Simulation summary

Calculations on Ag1 Ba2 F1 O2 [No. 166] with r²SCAN yield a static relative permittivity of 10.7.

Calculations on Ba4 Ni1 O6 [No. 167] with r²SCAN+U yield a static relative permittivity of 19.7.

With r²SCAN, we obtain for Ce1 Hf7 O16 [No. 2] a static relative permittivity of 19.7.

Calculations on Ga2 Ge1 N4 Zn1 [No. 121] with r²SCAN yield a static relative permittivity of 10.0.

With r²SCAN, we obtain for Cs4 F12 Ga2 K1 Li1 [No. 166] a static relative permittivity of 7.2.

Calculations on Ga1 O6 Sb1 Zn2 [No. 146] with r²SCAN yield a static relative permittivity of 16.1.

Calculations on GaPSe4 [P21/c] with r²SCAN and r²SCAN+rVV10 yield a static relative permittivity of 7.7.

Calculations on Ga1 Ir2 Sb1 Ta2 [No. 122] with r²SCAN yield a static relative permittivity of 24.9.

With r²SCAN, we obtain for F3 P1 S4 Sn3 [No. 146] a static relative permittivity of 13.0.

Calculations on Al1 F5 Fe1 [No. 71] with r²SCAN+U and HSE06 yield a static relative permittivity of 6.2.

With r²SCAN+U and HSE06, we obtain for Mn1 Mo1 O6 Sr2 [No. 87] a static relative permittivity of 36.0.

Calculations on Al1 Cu1 Mg30 O32 [No. 123] with r²SCAN yield a static relative permittivity of 10.5.

Calculations on A-type dysprosium sesquioxide with r²SCAN yield a static relative permittivity of 18.7. When Dy2O3 (Ia-3) is measured, the static permittivity is 12.1 (polycrystal, 298 K).

With r²SCAN, we obtain for Ba5Bi2O10 [Cc] a static relative permittivity of 19.3.

Calculations on As1 Ca4 O1 Sb1 [No. 107] with r²SCAN yield a static relative permittivity of 18.4.

Calculations on Bi2Pd(SeO3)4 [P21/c] with r²SCAN yield a static relative permittivity of 17.4.

Calculations on chromium(V) fluoride [No. 57] with r²SCAN+U+rVV10 and HSE06 yield a static relative permittivity of 5.1.

With r²SCAN+U and HSE06, we obtain for Cs3 F7 Mn1 [No. 127] a static relative permittivity of 7.9.

Calculations on Sr2GeSe4 [Ama2] with r²SCAN and r²SCAN+rVV10 yield a static relative permittivity of 11.0.

With r²SCAN and r²SCAN+rVV10, we obtain for Ga2 P2 Rb2 S9 [No. 31] a static relative permittivity of 6.2.

Calculations on cubic sodium tetrathiophosphate with r²SCAN yield a static relative permittivity of 11.1.

With r²SCAN, we obtain for In1 Mg2 N4 Nb1 [No. 31] a static relative permittivity of 10.7.

Calculations on ZrWO4 [I41/amd] with r²SCAN+U and HSE06 yield a static relative permittivity of 22.8.

Calculations on As4 Ba2 Fe2 O11 [No. 140] with r²SCAN+U and HSE06 yield a static relative permittivity of 9.3.